Formula; System; Method; Remark; Bader charge of the reacting O atom at the transition state [e]; Bader charge of the reacting H atom at the transition state [e]; Bader charge of the reacting Hf atom at the transition state [e]; Bader charge of the reacting C atom at the transition state [e]
amorphous SiO2 with 4.1 OH per nm²; "reaction O-H* + HfCp2Cl2 → O-Hf(C5H5)Cl2* + CpH (HfCp2Cl2 = dichlorobis(cyclopentadienyl)hafnium) at a full inhibitor layer of bis(dimethylamino)dimethylsilane (bound by SiMe2(NMe2)2 + H* → SiC4H12N* + C2H7N; 2.1 per nm²), 1.45 nm² cell"; r2SCAN+rVV10; "one patch of a glass that a learned potential made; the slab has a lower form"; -1.50; 0.44; 2.35; -0.16